{"compound": "near-interface H interstitial in nitrided SiO2/4H-SiC on the polar faces", "system": "2.1 Å into the 4H-SiC from interface 2, the C face, (000-1), of 4H-SiC against nitrided SiO2, bonded to 1 C at charge +1, bonded to 1 C at charge -1", "method": "HISS", "remark": "one site in one model; the same calculation in HSE06 missed its lab check", "thermodynamic transition level ε(+1/0) relative to the 4H-SiC valence band maximum [eV]": 1.36, "thermodynamic transition level ε(0/-1) relative to the 4H-SiC valence band maximum [eV]": 1.96}
{"compound": "CHCHCHC* → CCHCHC* + H* on the Al-terminated θ-CuAl2(001) surface", "method": "harmonic transition-state theory on r2SCAN+rVV10//rev-vdW-DF2", "remark": "the same calculation in rev-vdW-DF2 missed its lab check on barriers", "log10 k_fwd (s⁻¹) at 200 °C": -0.9, "log10 k_fwd (s⁻¹) at 300 °C": 1.6, "log10 k_fwd (s⁻¹) at 400 °C": 3.4, "log10 of the reverse rate coefficient in s⁻¹ per surface site at 300 °C, for unit coverages of the reacting species": 7.3}
{"compound": "Ru(10-10) slab, initially bare, with O surface coverage of 1.1 atoms per square nanometre", "system": "A = 0.92 nm² per surface cell", "method": "rev-vdW-DF2//r2SCAN+rVV10", "remark": "its electronic state is in doubt; r2SCAN+rVV10 missed its lab check on level shifts; r2SCAN+rVV10's magnetism here may be an artefact", "φ [eV]": 5.15, "work function shift with respect to the unmodified surface [eV]": 0.14}
{"compound": "single fluorine atom on a pristine suspended single-layer 1H-WS2 membrane", "method": "transition-state theory on RPBE-D3(0) on r2SCAN+rVV10 geometries", "remark": "not checked against measurements; the atom probably desorbs more easily than it passes; rough, by a factor of ten or more; no tunnelling", "common logarithm of the rate per second of passage over the barrier through the sheet, from where it lands, at 25 °C": -54.9, "common logarithm of the rate per second of passage over the barrier through the sheet, from where it lands, at 400 °C": -17.9}
{"compound": "gaseous ZrCl(OH)3", "system": "name: chlorotrihydroxozirconium", "method": "PBE0-D3(BJ)//ωB97X-D3(BJ)", "remark": "not checked against measurements", "first vertical ionization energy [eV]": 10.72}
{"compound": "amorphous InGaZnO4 of low density (5.53 g/cm³)", "system": "O atom (bonded to 3 In and 1 Ga; 3.32 Å from the defect) at an O vacancy holding one H (charge +1; as H on metal; the missing O was bonded to 4 In; nearest metals In at 2.2 Å, In at 2.3 Å, In at 2.5 Å, In at 2.5 Å and Ga at 3.5 Å)", "method": "HSE06 on r2SCAN geometries", "remark": "such values missed their lab check; a learned potential made the glass", "¹⁷O quadrupolar coupling constant C_Q [MHz]": -1.64}
{"compound": "gas-phase reaction GaMe2Et → GaMe2 + Et", "method": "a collision-limit estimate on PBE0-D3(BJ)", "remark": "not checked against measurements", "upper-bound log10 k(p→∞) at 200 °C, with k in s⁻¹": -12.0, "upper-bound log10 k(p→∞) at 300 °C, with k in s⁻¹": -6.6, "upper-bound log10 k(p→∞) at 400 °C, with k in s⁻¹": -2.7}
{"compound": "alpha-Al2O3", "space_group": "R-3c", "system": "interstitial O next to interstitial O, charge +2, spin 1, about C1 symmetry, nucleus: O with 4 Al at 1.84 to 2.03 Å, 5.64 Å from the atom with the most spin", "method": "hybrid DFT (HSE06)", "smallest-magnitude principal value of the ¹⁷O hyperfine tensor [MHz]": -3.65, "oxygen-17 hyperfine interaction tensor eigenvalue with the middle absolute value [MHz]": -3.69, "¹⁷O A-tensor eigenvalue of largest magnitude [MHz]": -21.6, "core-polarisation term of the isotropic ¹⁷O HFCC [MHz]": 4.78}